DFT results

Rh(CH2CHCH2)(CO)2* → Rh(CH2CHCH)(CO)2* + H* on Rh(211) precovered with 7.5 CO/nm², 1.07 nm² surface supercell | harmonic transition-state theory on rev-vdW-DF2 (remark: this method missed its lab check on clean surfaces' barriers; the barrier may be too high, as the path starts above the reactants' lowest state; the layer rearranges into a higher form than its reference, and a lower one may exist; may be too fast, as any rise to the separated fragments isn't counted) | log₁₀ of the reaction probability per gas-surface collision at 300 °C, without blocking by the layer: 0.0